Calculated properties

1. wurtzite ZnO with 25% Ca on the cation sublattice, (0001) film at +2% biaxial strain, one quasi-random Zn36Ca12O48 cell: r2SCAN+rVV10 (remark: not checked against measurements) static dielectric tensor component ε<sub>11</sub> = ε<sub>22</sub> at constant strain (3 ∥ c) 8.73, clamped static relative permittivity along the c axis 11.09
2. wurtzite ZnO with 8.33% Cd on the cation sublattice, (0001) film at 0% biaxial strain, one quasi-random Zn44Cd4O48 cell: r2SCAN+rVV10 (remark: not checked against measurements) static dielectric tensor component ε<sub>11</sub> = ε<sub>22</sub> at constant strain (3 ∥ c) 9.04, clamped static relative permittivity along the c axis 9.87
3. wurtzite GaN with Zn on 12.5% of the cation sites and Ge on 12.5% of the cation sites, stress-free, one quasi-random Ga36Zn6Ge6N48 cell: HSE06 (remark: not checked against measurements) static dielectric tensor component ε<sub>11</sub> = ε<sub>22</sub> at constant strain (3 ∥ c) 9.70, clamped static relative permittivity along the c axis 10.78
4. Be/Ge co-substituted wurtzite GaN with cation-site fractions of 16.7% Be and 16.7% Ge, stress-free, one quasi-random Ga32Be8Ge8N48 cell: LDA (remark: not checked against measurements) static dielectric tensor component ε<sub>11</sub> = ε<sub>22</sub> at constant strain (3 ∥ c) 10.08, clamped static relative permittivity along the c axis 11.11